{"compound": "ZnPdSr₂", "space_group": "Amm2, No. 38", "system": "neutral V_Sr defect, Sr-rich", "method": "r²SCAN+rVV10", "formation energy [eV]": 1.70}
{"compound": "laitakarite (Bi₄Se₃)", "method": "r²SCAN+rVV10", "surface energy for the energetically favored orientation and termination [J m⁻²]": 0.17, "work function Φ for the most stable facet and termination [eV]": 5.08}
{"compound": "ZnCd₂Hg₂Te₅", "space_group": "C2, No. 5", "method": "G0W0 with spin-orbit coupling", "theoretical band gap E_g [eV]": 0.82}
{"compound": "La₂CaS₂F₄", "space_group": "I4/mmm, No. 139", "method": "r²SCAN", "volume [Å³ per atom]": 17.2}
{"compound": "Ti₃GeN₂ (10-10) surface", "space_group": "P6₃/mmc, No. 194", "method": "r²SCAN", "WF [eV]": 3.30}
{"compound": "InMo₂₄Si₇", "space_group": "Im-3, No. 204", "method": "r²SCAN", "bulk elastic modulus [GPa]": 259}
{"compound": "Mg₃SeS₂", "space_group": "P-3m1, No. 164", "system": "start: r²SCAN, carriers: holes", "method": "G0W0 from r²SCAN", "minimum directional hole effective mass (G₀W₀) [mₑ]": 0.45, "DOS mass of holes m_dh from G0W0 quasiparticle bands [mₑ]": 1.27, "assured valence-band density of states effective mass in the G0W0 approximation [mₑ]": 1.27, "G₀W₀ valence-band complexity factor": 2.6, "assured hole complexity factor (G0W0)": 2.6}
{"compound": "Sn₂Ni₄Ca", "space_group": "I4/mcm, No. 140", "method": "r²SCAN+rVV10", "G-modulus [GPa]": 37, "modulus of elasticity in tension [GPa]": 100}
{"compound": "Ni₂Co (110) surface", "space_group": "Immm, No. 71", "method": "r²SCAN", "WF [eV]": 4.99}
{"compound": "Ti4ZnN2", "space_group": "Cmcm", "system": "(023) surface", "method": "r²SCAN", "WF [eV]": 3.63}
{"compound": "ScWO4", "space_group": "P-1", "method": "r²SCAN+U", "theoretical band gap E_g [eV]": 1.57}
{"compound": "Fe₃Cr", "space_group": "Pm-3m, No. 221", "method": "r²SCAN", "ρ_calc [g/cm^3]": 7.63, "decomposition energy (negative if stable) [meV atom⁻¹]": 156, "cohesive energy of the solid [eV per atom]": 4.21, "density of states at the Fermi level [per eV per atom]": 0.75}